With rev-vdW-DF2, we obtain for 1T-hafnium(IV) selenide in P-3m1 a minimum optical phonon frequency ω_min at the Γ point (imaginary modes negative) of 95.91 cm^-1.
With r2SCAN, we obtain for ordered Ge0.25Si0.75O2 in Immm ((010) biaxial strain, ε = +3%) a minimum optical phonon frequency ω_min at the Γ point (imaginary modes negative) of 181.7 cm^-1.
Calculations on SnPbLi2 in P4/mmm (+3% strain applied along the [110] axis) with vdW-DF-cx yield a minimum optical phonon frequency ω_min at the Γ point (imaginary modes negative) of -26.18 cm^-1.
Calculations on Al5Sn in C2/m with SevenNet-0 (machine-learned potential) (remark: doubtful: it relaxed to a cell whose proportions differ from the given one's by over 8%) yield a minimum optical phonon frequency ω_min at the Γ point (imaginary modes negative) of 33.32 cm^-1.